DFT results

vdW-DF3-opt1 gives R-Nb2O5 a harmonic mean of the directional hole effective masses of 1.915 m₀.